Calculated properties

Calculations on tetragonal Ba2ZrTiO6 (P4/mmm) (under 4 GPa) with PBEsol yield a lattice parameter along the a axis of 5.708 Å, a unit-cell parameter c of 4.071 Å, a mass density of 6.381 g/cm^3, an average distance from each atom to its closest neighbor of 2.158 Å, a shortest center-to-vertex distance in the Ba coordination polyhedron of 2.854 Å and a distance from barium to the furthest atom in its first coordination sphere of 2.867 Å.
Calculations on hexagonal Ti6GaBSb (P-6) (under 8 GPa) with LDA yield a density of states within about 0.2 eV of the Fermi energy of 0.641 states/eV per atom.
With r²SCAN, we obtain for Cd3HgZn2Se6 (Cm) a mean atomic volume of 27 Å3/atom.
With PBE, we obtain for Pb2SSe (R-3m) (at 0.5 GPa) a mean atomic volume of 29 Å3/atom.
Calculations on a sheet of PbSe with PBEsol (remark: without LO-TO splitting) yield a highest Γ-point phonon frequency of 171 cm-1.
With PBEsol, we obtain for tetragonal SrCaCu2O4 (P4/mmm) (-3% equibiaxial strain in (110), other strain components zero) (remark: doubtful) a strain energy of 22.92 meV per atom.
With PBEsol, we obtain for monoclinic Pb3Sn3S5Se (Cm) ((001) in-plane biaxial strain of -4.5%) (remark: doubtful: the cells may differ in a second way, such as a distortion that only some of them made, so their differences needn't come from the stated change) an average distance from each atom to its closest neighbor of 2.774 Å, a shortest center-to-vertex distance in the Sn coordination polyhedron of 2.628 Å and a distance from tin to the furthest atom in its first coordination sphere of 3.364 Å.
Calculations on VWSi4 (C2/m) with PBE yield an average V-site bond length (10 nearest neighbors) of 2.583 Å.
When unstrained AgF (Fm-3m) is measured, the band gap is 2.8 eV. Calculations on tetragonal AgF (I4/mmm) (in the HgF lattice) with vdW-DF (remark: doubtful: the gap is so narrow that the bands may be crossed or inverted) yield a calculated energy band gap of 0.0 eV.
Calculations on monoclinic AlGa3As4 (Pm) with GFN1-xTB (tight binding) yield a total energy with respect to the Cm configuration with 42% unlike-atom pairs of 0.106 meV per atom.
With HSE06@PBE, we obtain for orthorhombic Mg3Se2S (Cmc2_1) (+1.5% equibiaxial strain in (010), other strain components zero) a calculated E_g (direct) of 3.683 eV.
With PET-OMAD-S (machine-learned potential), we obtain for trigonal Lu3C2I (P-3m1) a formation energy per atom of -0.7 eV/atom.